First-principles data

Formula  Space group  System  Method  Remark  Result
V₂AlC  No. 194  vacancy-mediated migration of zinc, occupying the Al lattice site, associated with a missing Al atom  DFT-r2SCAN  not checked against measurements; activation energies built on it missed their lab check  in-plane migration barrier, (001) plane 0.83 eV; E_saddle,max (solute hops) − E_min (solute–vacancy pair) 0.70 eV
monoclinic HfO₂  -  lutetium replacing hafnium next to titanium replacing hafnium, charge +2, spin 3/2, about C1 symmetry, nucleus: O with 1 Ti at 1.83 Å, 1 Lu at 2.27 Å and 1 Hf at 2.32 Å, 2.55 Å from the atom with the most spin  r2SCAN on HSE06 geometries  the sign means little, as η is near 1  ¹⁷O NQCC 2.10 MHz
CHC adsorbed on Rh(211) precovered with 19.7 O per nm²  -  1.07 nm² cell  optB88-vdW//rev-vdW-DF2  the same calculation in rev-vdW-DF2 missed its lab check on clean surfaces; the surface itself rearranges; the layer rearranges into a higher form than its reference, and a lower one may exist; an adsorbed state may be short-lived; may include a further rebuilding of the surface  energy of formation from CH₄(g) and H₂(g) 3.55 eV; change in E_ads with respect to the pristine surface (positive = less strongly bound) 1.94 eV
β-Si₃N₄(0001) with 6.0 × 10^14 cm⁻² NH₂ and 6.0 × 10^14 cm⁻² NH  -  etch step (*N)2(*NH)SiF + HF(g) + HF(g) → (*N)(*NH)SiF2 + *NH + HF(g) (HF breaking the Si-N back bond (to *N), with a second HF as the proton's relay), 1.50 nm² supercell  r2SCAN+rVV10  this method missed its lab check on barriers; a barrierless path may exist; a higher saddle may lie on the way; the saddle covers only part of the step  activation barrier relative to the adsorbed state 1.59 eV; transition state energy with respect to the separated reactants -0.12 eV; backward barrier from the adsorbed product state 0.23 eV